Simulation summary

Calculations on monoclinic YNiF<sub>5</sub>(100) surface [C2/c] (8.1 Å thick film) with LDA+U (remark: not the ground state; doubtful: it includes the strain energy of another functional's geometry) yield a surface energy of 1.0 J/m2.
Calculations on the Cd<sub>In</sub> defect in monoclinic InGaAlN<sub>3</sub> [Cc] (site fraction 1/6) with r²SCAN+D4 yield a substitution energy of 2.5 eV.
Calculations on SrGa2Al [Pnma] with DFT-r2SCAN yield a volume of 23 Å³/atom.
With DFT-r2SCAN, we obtain for the B<sub>i</sub><sup>0</sup> defect in tetragonal Ba<sub>2</sub>La<sub>4</sub>Sb<sub>3</sub>O<sub>2</sub> [I4/mmm] (periodic cell with 33 atoms) a density of states within about 0.4 eV of the Fermi level of 0.412 states/eV per atom.
Calculations on the (10-11) surface of MgZn2N2 [P-3m1] (10.2 Å film) with r²SCAN+D3(BJ) yield an ionization energy of 3.8 eV.
Calculations on tetragonal Co<sub>2</sub>Pt(110) surface [I4/mmm] (9.3 Å thick film) with DFT-r2SCAN yield a surface energy of 2.2 J/m2.
Calculations on Ru4Ir [R-3m] with DFT-HSE06 yield a calculated band gap of 0.0 eV.
With DFT-r2SCAN, we obtain for the V<sub>Na</sub><sup>0</sup> defect (6-fold site) in monoclinic Fr<sub>2</sub>Na<sub>3</sub>Br<sub>5</sub> [C2/m] (periodic cell with 30 atoms) a mean outward shift of the defect site's first shell of neighbours of 0.208 Å and a largest shift of a host atom of 0.270 Å.
With optPBE-vdW, we obtain for a film, in (001) orientation, of Sc<sub>5</sub>Bi<sub>4</sub>Se (thickness t ≈ 15 Å (ordered-cell indices)) a density of states within about 0.2 eV of the Fermi level of 0.318 states/eV per atom.
With PET-OMat-S (machine-learned potential), we obtain for hexagonal Ti<sub>4</sub>AuC<sub>2</sub>Sb [P-6m2] a bulk modulus of 140 GPa.
Calculations on cubic Mg<sub>2</sub>ScPd [F-43m] with DFT-PBEsol yield an elastic constant C44 of 42.65 GPa, a Poisson's ratio (Hill average) of 0.342, a longitudinal speed of sound in a polycrystal of 4.960 km/s, a transverse speed of sound in a polycrystal of 2.430 km/s and an elastic Debye temperature of 307.6 K.
With DFT-PBEsol, we obtain for orthorhombic Ba<sub>3</sub>SrO<sub>4</sub> [Cmmm] a volume of 20 Å³/atom.
Calculations on the Au<sub>La</sub><sup>0</sup> defect in tetragonal LaCuAuGe<sub>2</sub> [I-4m2] (25-atom cell, μ<sub>i</sub> = μ<sub>i</sub>(pure element)) with DFT-PBEsol yield a formation energy of 4.5 eV.
Calculations on rhombohedral Sn<sub>2</sub>Ge<sub>3</sub>SeTe<sub>4</sub> [R3m] with PET-OMAD-S (machine-learned potential) yield a formation energy of -0.2 eV/atom.
With PBEsol+DMFT, we obtain for the V<sub>Zn</sub><sup>0</sup> defect (site 3 of 4) in trigonal Ta<sub>3</sub>MoZn<sub>8</sub> [P3m1] (periodic cell with 36 atoms) a largest lasting moment of a d shell in the paramagnet of 0.094 μB and a largest instantaneous moment of a d shell of 1.760 μB.
Calculations on tetragonal V<sub>2</sub>Ni<sub>9</sub>Ga [P4/mmm] with GAM (remark: doubtful) yield a largest spin moment on one atom of 0.370 μB.
With HISS, we obtain for rhombohedral CaHfO<sub>3</sub>(11-20) surface [R-3] (5.5 Å thick film) an electron affinity of 1.7 eV.
With DFT-r2SCAN, we obtain for triclinic BaVSn<sub>2</sub>F<sub>8</sub>(010) surface [P-1] (16.5 Å thick film) a largest spin moment on one atom of 2.410 μB.
Calculations on hexagonal TiCrAlC(11-20) surface [P-6m2] (4.4 Å thick film) with MACE-MPA-0 (machine-learned potential) yield a surface energy of 2.3 J/m2.
Calculations on orthorhombic WPd<sub>2</sub>(100) surface [Immm] (4.1 Å thick film) with DFT-r2SCAN yield a surface energy of 2.5 J/m2.
Calculations on Li substituting for Ag (site 2 of 2) in Co2AgCu2 [P3m1] (16.7% Li) with DFT-PBEsol yield a density of states within about 0.4 eV of the Fermi level of 0.724 states/eV per atom, a spin polarisation near the Fermi level of -49.62 %, a net spin moment of the cell of 18.93 μB and a largest spin moment on one atom of 1.635 μB.
With SCAN+rVV10, we obtain for monoclinic Bi<sub>2</sub>In<sub>2</sub>Te<sub>5</sub>S [Pm] (remark: doubtful: the gap is so narrow that the bands may be inverted) a mean electron effective mass of 0.23 m_e.
With r²SCAN+rVV10, we obtain for trigonal NbW<sub>3</sub>Se<sub>6</sub>Te<sub>2</sub> [P3m1] a lattice constant a of 3.399 Å and a lattice constant c of 26.57 Å.
With DFT (LDA), we obtain for the N<sub>O</sub> defect in orthorhombic AuBiOS [Cmme] (25% N-doped) a density of states within about 0.4 eV of the Fermi level of 0.265 states/eV per atom.
Calculations on Sb substituting for S (site 1 of 3) in AgCu2PS4 [Pmn21] (1 in 16) with vdW-DF2 (remark: doubtful: the moment doesn't fit the electron count, so bands are partly filled on this k-mesh) yield a net spin moment of the cell of 0.501 μB and a largest spin moment on one atom of 0.172 μB.
With DFT (LDA), we obtain for tetragonal Ti<sub>2</sub>ZnAl(110) surface [P4/mmm] (7.9 Å thick film) a work function of 3.7 eV.
With DFT-r2SCAN, we obtain for the N<sub>O</sub> defect (next to 3 Ca and 3 Cd) in trigonal Ca<sub>2</sub>CdO<sub>3</sub> [P-3m1] (site fraction 1/12) (remark: doubtful: the run may have ended in a false, metastable or unconverged electronic or spin state) a lattice constant a of 3.399 Å, a lattice constant c of 8.217 Å, a mean distance from the doped site to its 6 nearest neighbours of 2.392 Å and a change in volume per atom of 0.701 %.
With B3LYP, we obtain for a neutral Li interstitial in CsMnTe2 [P-1] (32-atom cell) (remark: doubtful) a calculated widest gap near the Fermi level of 0.511 eV, a calculated gap between filled and empty levels of 0.000 eV, a net spin moment of the cell of 0.000 μB and a largest spin moment on one atom of 4.213 μB.
With DFT-HSE06, we obtain for the N<sub>O</sub> defect (3-fold site) in rhombohedral La<sub>2</sub>PbSnO<sub>6</sub> [R3] (site fraction 1/24) a calculated widest gap near the Fermi level of 2.148 eV, a calculated gap between filled and empty levels of 1.264 eV, a net spin moment of the cell of 1 μB and a largest spin moment on one atom of 0.424 μB.
With DFT-r2SCAN, we obtain for a neutral Rh-on-Ge antisite in YRhAl4Ge2 [R-3m] (32-atom cell) a density of states within about 0.4 eV of the Fermi level of 0.293 states/eV per atom.
Calculations on a neutral K vacancy in K3AuSe2 [R-3c] (24-atom cell, from the pure elements) with rMS-RPBEl (remark: doubtful: it includes the strain energy of another functional's geometry) yield a formation energy of 2.7 eV.
Calculations on a neutral Si interstitial in Ge3Si [I-42d] (64-atom cell, Ge-rich) with optB88-vdW (remark: doubtful: it includes the strain energy of another functional's geometry) yield a formation energy of 4.1 eV.